DFT results

crystal  space group  functional  remark  formation energy [eV/atom]
In4AuCo7  No. 187  AM05  doubtful: it includes the strain energy of another functional's geometry  0.35
Sn3MoS7Te  No. 156  MS2  doubtful: it includes the strain energy of another functional's geometry  -0.38